Calculated properties

isolated neutral F–Au atom pair, lowest-lying state found, unrestricted orbitals by scalar-relativistic r²SCAN -> net number of unpaired spins at a separation of 1.2 Å 0.00, net number of unpaired spins at a separation of 1.3 Å 0.00, net number of unpaired spins at a separation of 1.4 Å 0.00, net number of unpaired spins at a separation of 1.5 Å 0.00, net number of unpaired spins at a separation of 1.6 Å 0.00, net number of unpaired spins at a separation of 1.8 Å 0.00
isolated neutral Cl–Nb atom pair, lowest-lying state found, unrestricted orbitals by scalar-relativistic r²SCAN (remark: spin-contaminated, so the true ground state's may differ) -> net number of unpaired spins at a separation of 1.3 Å 0.00, net number of unpaired spins at a separation of 1.4 Å 0.00, net number of unpaired spins at a separation of 1.5 Å 0.00, net number of unpaired spins at a separation of 1.6 Å 0.00
an isolated pair of neutral Sc atoms, lowest electronic state found, spin-unrestricted by scalar-relativistic ωB97M-V (remark: unlike r2SCAN's) -> net number of unpaired spins at a separation of 0.9 Å 2, net number of unpaired spins at a separation of 1.3 Å 2, net number of unpaired spins at a separation of 1.4 Å 0.00, net number of unpaired spins at a separation of 1.5 Å 0.00, net number of unpaired spins at a separation of 1.6 Å 0.00, net number of unpaired spins at a separation of 2 Å 0.00
an isolated pair of neutral Sb and Pt atoms, lowest electronic state found, spin-unrestricted by scalar-relativistic r²SCAN -> net number of unpaired spins at a separation of 1.6 Å 1, net number of unpaired spins at a separation of 1.8 Å 1, net number of unpaired spins at a separation of 2 Å 1, net number of unpaired spins at a separation of 2.2 Å 1
isolated neutral Fe–Cs atom pair, lowest-lying state found, unrestricted orbitals by scalar-relativistic Hartree-Fock (remark: unlike r2SCAN's) -> net number of unpaired spins at a separation of 1.5 Å 3, net number of unpaired spins at a separation of 1.6 Å 3, net number of unpaired spins at a separation of 1.8 Å 3, net number of unpaired spins at a separation of 2.4 Å 5, net number of unpaired spins at a separation of 2.6 Å 5
isolated neutral Si–Bi atom pair, lowest-lying state found, unrestricted orbitals by scalar-relativistic Hartree-Fock (remark: unlike r2SCAN's) -> net number of unpaired spins at a separation of 0.25 Å 1, net number of unpaired spins at a separation of 0.3 Å 1, net number of unpaired spins at a separation of 0.35 Å 1
isolated neutral Ne–Ta atom pair, lowest-lying state found, unrestricted orbitals by scalar-relativistic CCSD(T) (remark: unlike r2SCAN's) -> net number of unpaired spins at a separation of 1.3 Å 1
isolated neutral Be–Cr atom pair, lowest-lying state found, unrestricted orbitals by scalar-relativistic r²SCAN (remark: spin-contaminated, so the true ground state's may differ) -> net number of unpaired spins at a separation of 1.1 Å 2, net number of unpaired spins at a separation of 1.3 Å 4, net number of unpaired spins at a separation of 1.4 Å 4, net number of unpaired spins at a separation of 1.5 Å 4, net number of unpaired spins at a separation of 1.6 Å 4
isolated neutral Cs–Pb atom pair, lowest-lying state found, unrestricted orbitals by scalar-relativistic PBE0 (remark: unlike r2SCAN's) -> net number of unpaired spins at a separation of 0.9 Å 3
an isolated pair of neutral P and Nb atoms, lowest electronic state found, spin-unrestricted by scalar-relativistic MP2 (remark: unlike r2SCAN's) -> net number of unpaired spins at a separation of 1.6 Å 0.00, net number of unpaired spins at a separation of 1.8 Å 0.00, net number of unpaired spins at a separation of 2 Å 0.00
an isolated pair of neutral Br and Te atoms, lowest electronic state found, spin-unrestricted by scalar-relativistic LDA (remark: unlike r2SCAN's) -> net number of unpaired spins at a separation of 0.7 Å 1
an isolated pair of neutral Ir atoms, lowest electronic state found, spin-unrestricted by scalar-relativistic r²SCAN -> net number of unpaired spins at a separation of 1.1 Å 2, net number of unpaired spins at a separation of 1.2 Å 0.00, net number of unpaired spins at a separation of 1.3 Å 0.00, net number of unpaired spins at a separation of 1.4 Å 0.00, net number of unpaired spins at a separation of 1.5 Å 0.00, net number of unpaired spins at a separation of 1.6 Å 0.00
an isolated pair of neutral Cr and Y atoms, lowest electronic state found, spin-unrestricted by scalar-relativistic Hartree-Fock (remark: unlike r2SCAN's) -> net number of unpaired spins at a separation of 1.3 Å 3, net number of unpaired spins at a separation of 1.4 Å 3, net number of unpaired spins at a separation of 1.5 Å 3, net number of unpaired spins at a separation of 2.2 Å 5
an isolated pair of neutral Cu and Zr atoms, lowest electronic state found, spin-unrestricted by scalar-relativistic r²SCAN -> net number of unpaired spins at a separation of 0.25 Å 1, net number of unpaired spins at a separation of 0.3 Å 1, net number of unpaired spins at a separation of 0.35 Å 1, net number of unpaired spins at a separation of 0.4 Å 1, net number of unpaired spins at a separation of 0.45 Å 1, net number of unpaired spins at a separation of 0.5 Å 1
isolated neutral Be–Si atom pair, lowest-lying state found, unrestricted orbitals by scalar-relativistic MP2 (remark: unlike r2SCAN's) -> net number of unpaired spins at a separation of 1.2 Å 0.00
isolated neutral Ba–Ta atom pair, lowest-lying state found, unrestricted orbitals by scalar-relativistic CCSD(T) (remark: unlike r2SCAN's) -> net number of unpaired spins at a separation of 1.8 Å 1